DFT results

We ran LDA on hexagonal graphite (C) ((0001) biaxial strain, ε = +2%) (remark: doubtful) and found that its lowest zone-center optical phonon frequency (negative if imaginary) is -62.11 cm^-1. We ran PBE on Al$_{3}$LuO$_{6}$ [#146] and found that its lowest zone-center optical phonon frequency (negative if imaginary) is 150.4 cm^-1. When ordered Mo$_{0.5}$W$_{0.5}$Se$_{3}$ [#99] is calculated with PET-MAD-S 1.6 (machine-learned potential), the lowest zone-center optical phonon frequency (negative if imaginary) is -35.57 cm^-1. We ran GFN1-xTB (tight binding) on S$_{2}$Ti [#164] ((0001) biaxial strain, ε$_{∥}$ = +3%, ε$_{⊥}$ = 0) (remark: doubtful: it relaxed to a cell whose proportions differ from the given one's by over 8%) and found that its lowest zone-center optical phonon frequency (negative if imaginary) is 204.4 cm^-1.